First-principles data

r2SCAN gives SrRhIrGa2 intermetallic [I-4m2] an elastic constant (C11) of 179 GPa, an elastic constant (C12) of 61.0 GPa, an elastic constant (C13) of 59.7 GPa, an elastic constant (C33) of 113 GPa, an elastic constant (C44) of 44.8 GPa and an elastic constant (C66) of 60.4 GPa.